Simulation summary

VPd7 [I4/mmm, No. 139] was studied in PET-MAD-S 1.6 (machine-learned potential), where its volume equals 14.6 Å³ per atom.